Simulation summary

| formula | space group | functional | theoretical band gap [eV] |
|---|---|---|---|
| (SCl2)(POCl3) | P-1 | r²SCAN+D4 | 2.11 |
| K2MoO4 | C2/m | an optimally tuned hybrid with spin-orbit coupling | 7.46 |
| Mg2ScAlSe5 | P-3m1, No. 164 | HSE06 | 0.70 |
| KNa(BF4)2 | R32 | DD-RSH-CAM | 15.74 |